First-principles data

According to DD-PBE0 on HSE06 geometries, the S_Si–V_Si pair in diamond cubic Si in Fd-3m, cubic (charge +1, spin 1/2, about Cs symmetry, nucleus: Si with 3 Si at 2.34 Å, with the most spin) has a ∫(ρ↑ − ρ↓) dV over the atom's Voronoi cell of 0.488 electrons.